{"compound": "shorted ferroelectric capacitor of (001)-oriented ZrO2 (space group Pca2_1) with NiO2-terminated LaNiO3(001) electrodes", "system": "8 cation planes thick, cubic perovskite LaNiO3 strained to fit the film, abrupt single-domain model, polarization counted from cubic fluorite, planes counted from the interface that the polarization points away from", "method": "r2SCAN+rVV10", "remark": "not checked against measurements; the electrode is strained by up to 5.7%; an electrode reconstructed", "average cation Bader charge in cation layer 1 [e]": 2.67, "average cation Bader charge in cation layer 2 [e]": 2.69, "average cation Bader charge in cation layer 3 [e]": 2.68, "average cation Bader charge in cation layer 4 [e]": 2.68, "average cation Bader charge in cation layer 5 [e]": 2.68, "average cation Bader charge in cation layer 6 [e]": 2.69}
{"compound": "a shorted capacitor of tetragonal (P4mm) BaTiO3 (001) between TiC(001) electrodes", "system": "17 cation planes thick, ending in TiO2, rock-salt TiC strained to fit the film, abrupt single-domain model, planes counted from the interface that the polarization points away from", "method": "r2SCAN+rVV10", "remark": "not checked against measurements; the electrode is strained by up to 8.2%", "average cation Bader charge in cation layer 1 [e]": 2.20, "average cation Bader charge in cation layer 2 [e]": 1.57, "average cation Bader charge in cation layer 3 [e]": 2.30, "average cation Bader charge in cation layer 4 [e]": 1.56, "average cation Bader charge in cation layer 5 [e]": 2.30, "average cation Bader charge in cation layer 6 [e]": 1.56}
{"compound": "orthorhombic (Pca2_1) Hf0.5Zr0.5O2(001) ferroelectric capacitor with Nb-terminated NbN(111) electrodes at zero bias", "system": "8 cation planes thick, ordered alloy, rock-salt NbN strained to fit the film, abrupt single-domain model, polarization counted from cubic fluorite, planes counted from the interface that the polarization points away from", "method": "r2SCAN+rVV10", "remark": "not checked against measurements; an electrode reconstructed", "average cation Bader charge in cation layer 1 [e]": 2.28, "average cation Bader charge in cation layer 2 [e]": 2.66, "average cation Bader charge in cation layer 3 [e]": 2.67, "average cation Bader charge in cation layer 4 [e]": 2.67, "average cation Bader charge in cation layer 5 [e]": 2.67, "average cation Bader charge in cation layer 6 [e]": 2.66}
{"compound": "short-circuited W(110)/HfO2(001)/W(110) capacitor with a polar Pca2_1 film", "system": "4 cation planes thick, bcc W strained to fit the film, abrupt single-domain model, polarization counted from cubic fluorite, planes counted from the interface that the polarization points away from", "method": "r2SCAN+rVV10", "remark": "not checked against measurements", "average cation Bader charge in cation layer 1 [e]": 2.45, "average cation Bader charge in cation layer 2 [e]": 2.66, "average cation Bader charge in cation layer 3 [e]": 2.65, "average cation Bader charge in cation layer 4 [e]": 2.27}